Within PET-MAD-S 1.6 (machine-learned potential), the (100) surface of ordered AlP$_{0.4}$As$_{0.6}$ (C2) (17.7 Å thick film) is found to have a surface energy of 1.61 J/m2. The (11$\bar{2}$0) surface of AgBa$_{2}$Si (R3m) (9.1 Å thick film) was studied in DFT (PBEsol), where its surface energy equals 0.57 J/m2. The (110) surface of CaNbO4 (P-1) (3.7 Å film) was studied in r2SCAN meta-GGA, where its surface energy equals 0.60 J/m2. The (010) surface of CuZn3Ga (Cmcm) (5.7 Å film) was studied in DFT-LDA (remark: doubtful: it includes the strain energy of another functional's geometry), where its surface energy equals 1.55 J/m2. The (11$\bar{2}$0) surface of Ga$_{2}$AgAu$_{4}$La (R$\bar{3}$m) (6.7 Å thick film) was studied in HSE06 hybrid DFT (remark: doubtful: it includes the strain energy of another functional's geometry), where its surface energy equals 0.80 J/m2. The (010) surface of RbNbS3 (Cmc21) (12.1 Å film) was studied in AM05 (remark: doubtful: it includes the strain energy of another functional's geometry), where its surface energy equals 0.11 J/m2. Within HSE06 hybrid DFT, the (11$\bar{2}$0) surface of MoTiC (R3m) (6.0 Å thick film) (remark: doubtful: it includes the strain energy of another functional's geometry) is found to have a surface energy of 3.29 J/m2. The (10$\bar{1}$0) surface of Cu$_{2}$NiPd (R$\bar{3}$m) (4.5 Å thick film) was studied in WC (remark: doubtful: it includes the strain energy of another functional's geometry), where its surface energy equals 2.27 J/m2.